- SnCl4 on bare alpha-Al2O3(0001), coverage 0.73 per nm², reacted: split into SnCl3 (on Al and O) and Cl (on Al), 1 Sn-Cl bond opened: r2SCAN+rVV10 (remark: not checked against measurements; other products may be lower) adsorption energy with surface reaction, referenced to the gas-phase molecule (exothermic negative) -4.16 eV
- Hf(OiPr)4 adsorbed on α-cristobalite SiO2(101) with 4.9 single silanols per nm², coverage 0.61 per nm², reacted: HfC12H29O4 (with H from the surface, on O): ωB97M-V//r2SCAN+rVV10 (remark: the same calculation in r2SCAN+rVV10 missed its lab check; counts from the monomer, though the vapour can be largely dimers; other products may be lower) adsorption energy with surface reaction, referenced to the gas-phase molecule (exothermic negative) -2.43 eV
- RuO4 adsorbed on Si(111), with one H on each top Si atom, coverage 0.87 per nm², reacted: split into Ru (on Si), 2 × OH (with H from the surface, on Si) and 2 × O (on Si), 4 Ru-O bonds opened: r2SCAN+rVV10 (remark: not checked against measurements; other products may be lower) adsorption energy with surface reaction, referenced to the gas-phase molecule (exothermic negative) -5.27 eV
- H2O2 on Si0.5Ge0.5(100)-(2×1):H, one H on every dimer atom, coverage 0.82 per nm², reacted: split into 2 × OH (on Si), 1 O-O bond opened: rev-vdW-DF2//r2SCAN+rVV10 (remark: not checked against measurements; one random arrangement of the alloy; other products may be lower) adsorption energy with surface reaction, referenced to the gas-phase molecule (exothermic negative) -4.99 eV